First-principles data

Formula & System & Method & Remark & Binding energy E$_{b}$ of the rhodium 3d5/2 level with respect to the Fermi energy after calibration to one experimental line [eV] & Rh 3d5/2 relative binding energy (substrate line set to zero) [eV] \\
\hline
bare Rh(111) & surface Rh atom (bonded to H and 9 Rh, and to S of the adsorbate; 0.1 Å above the adsorbate-free surface's top heavy atom; one of 2 alike) beside reacted H2S (split into S (on Rh) and 2 × H (on Rh)), coverage 1.01 per nm² & RPBE ΔSCF on r2SCAN+rVV10 geometries & other products may be lower & 307.12 & -0.10 \\